DFT results

The reaction [C2H3O2]* + Ta(NMe2)5 → NMe2* + [C2H3O2]Ta(NMe2)4 (Ta(NMe2)5 = pentakis(dimethylamido)tantalum) at a full inhibitor layer of acetic acid (bound by AcOH + OH* → C2H3O2* + H2O; 0.7 per nm²) on methylated a-SiO$_{2}$ representing SiOCH, with surface densities of 2.8 nm⁻² for Si-CH$_{3}$ and 1.4 nm⁻² for OH (1.45 nm² supercell) was studied in r2SCAN+rVV10 (remark: one patch of a glass that a learned potential made; the slab may have a lower form), where its r‡(Ta–O) for the reacting atoms equals 2.47 Å, its r‡(N–Si) for the reacting atoms equals 1.89 Å, its r‡(Ta–N) for the reacting atoms equals 2.35 Å and its r‡(O–Si) for the reacting atoms equals 2.23 Å.